Computed values

[r²SCAN on r²SCAN+rVV10 geometries] bare monoclinic ZrO2(-111), surface Zr atom (bonded to 6 O, and to N of the adsorbate; 0.8 Å below the adsorbate-free surface's top heavy atom; one of 2 alike) beside intact adsorbed Zr(NMe2)4, coverage 0.75 per nm² (remark: at best metastable, as a reacted form is lower): ground-state partial charge on Zr from Bader analysis = 2.63 e, Bader charge on Zr in the core-hole state, including the charge of the hole = 2.65 e, initial-state Zr 3d5/2 CLS range over like atoms (max − min) = 0.14 eV